Within r2SCAN+rVV10, a Sn-on-Ge substitution in wurtz-stannite Ag$_2$CdGeS$_4$ (1-in-4 replacement) is found to have a substitution energy E$_{sub}$ of -0.04 eV.